First-principles data

Task: estimate the r2SCAN+rVV10//rev-vdW-DF2 result for MoO₂I₂* + Si* → MoO₂I* + SiI* on Mo(321) predosed to 5.4 Si per nm² (periodic surface cell of 1.11 square nanometres) (remark: the same calculation in rev-vdW-DF2 missed its lab check on clean surfaces' barriers; it may split as it lands).
Answer: activation barrier from the separately adsorbed reactants 0.79 eV

Q: What does r2SCAN + Kubo-Greenwood on PBEsol geometries give for randomly placed Si atoms on Co sites in Co2Si (Pnma) (3.1 per 100 lattice sites, or 5% of the Co sites, begun with parallel moments, atoms at rest, averaged over directions, two spin channels in parallel) (remark: the extrapolation to zero broadening is over 20% unsure; may be somewhat high, as the method gives the perfect crystal a resistivity too; spin mixing could raise it; unreliable and perhaps mostly an artifact, as the method gives even the perfect crystal a sizable resistivity; the host has few or slow carriers, so it may be off severalfold; any ferromagnetism of this host is weak, and may not be real; this functional tends to overestimate metals' moments)?
A: The residual resistivity is 110 μΩ cm and the residual resistivity per defect concentration is 35 μΩ cm per % of sites.

Task: estimate the r2SCAN+rVV10//rev-vdW-DF2 result for Ir(CH₂CHCH₂)₃* + H* → Ir(CH₂CHCH₂)₂* + CH₃CHCH₂* on Ir(211) predosed to 5.5 H per nm² (periodic surface cell of 1.82 square nanometres) (remark: the same calculation in rev-vdW-DF2 missed its lab check on clean surfaces' barriers; only an estimate, as no saddle converged).
Answer: activation barrier from the separately adsorbed reactants 1.25 eV

Task: estimate the rev-vdW-DF2 result for CH₃CHI adsorbed on Ru(0001) in the presence of 1.3 preadsorbed ethylbenzene molecules per nm² (1.59 nm² cell, PhEt: ethylbenzene) (remark: an adsorbed state may be short-lived).
Answer: net Bader charge on the adsorbate -0.11 e, work function change on adsorption 0.01 eV and highest harmonic wavenumber of the adsorbate 3025 cm-1

Task: estimate the rev-vdW-DF2 result for Rh(100) with adsorbed CF₃C(O)₂CHC(CF₃)O.
Answer: net Bader charge on the adsorbate -1.49 e, work function change on adsorption (one adsorbate per 1.82 nm²) 0.39 eV and highest harmonic wavenumber of the adsorbate 3027 cm-1

Q: What does r2SCAN+rVV10 give for the reaction Ga(CH3)3(g) → Ga(CH3)2* + CH3* (dissociative adsorption; Ga(CH3)2 goes to the Sb atom and CH3 to the Ga atom) at two bonded surface atoms (bare Ga and bare Sb) on bare GaSb(110) (1.58 nm² simulation cell)?
A: The zero-point correction to the activation barrier (from the adsorbed state) is 0.02 eV, the zero-point correction to the transition-state energy (relative to the separated reactants) is 0.06 eV, the zero-point correction to the adsorption energy before reaction is 0.04 eV and the zero-point correction to the reaction energy (from the separated reactants to the product) is 0.05 eV.

Q: What does rev-vdW-DF2 give for the band of the antisymmetric Hf-O stretch of O bonded to two Hf and Mo (mixed with the skeletal bend at Mo bonded to Cl and five O; skeletal bend at Hf bonded to seven O; one mode per cell) at the reacting site before the step O-H* + O-MoO2Cl* → (O)2MoO2* + HCl (earlier: MoO2Cl2 binds at O-H and loses Cl as HCl) on hydroxylated (001) surface of monoclinic HfO₂ with 7.6 bridging OH groups per nm² (slab model with a cell area of 1.1 nm²) (remark: not checked against measurements; less sure, as it couples to atoms that were held)?
A: The infrared intensity (per cell, field normal to the surface) is 44 km/mol.

Q: What does r2SCAN-D4/SMD//B3LYP-D4 give for solution-phase oxidation of the Ge-Ge linkage of Ge(OH)₃-GeH₃ (a molecular cluster representing germanium) by H₂O₂ together with HCl in water (3 further explicit waters, etchant at 1 mol/L, its parts already together, a second alternative to the lowest path found, multistep oxidation) (remark: this method missed its lab check; rough, as a constrained structure stands in for a saddle; ωB97M-V's barriers for Ge and SiGe are far above those from measured etch rates)?
A: The Gibbs energy barrier at 25 °C (largest rise from the reactants or any minimum reached first) is 81.2 kJ/mol.